crystal; space group; method; result
CaSb2O4; No. 12; DFT-PBEsol; "modulus of rigidity (Hill average) 25.60 GPa; polycrystalline Young's modulus (Hill) 64.95 GPa; Voigt-Reuss-Hill Poisson ratio ν_VRH 0.269; longitudinal sound speed in the polycrystalline material 3.969 km/s; polycrystalline shear wave velocity 2.232 km/s; θD from elastic constants 293.1 K"
CaAuAs; No. 186; PET-OMAD-S (machine-learned potential); "modulus of rigidity (Hill average) 31.84 GPa; polycrystalline Young's modulus (Hill) 81.76 GPa; elastic constant C11 150.8 GPa; elastic constant C12 76.93 GPa; elastic constant C13 28.78 GPa; elastic constant C33 67.06 GPa"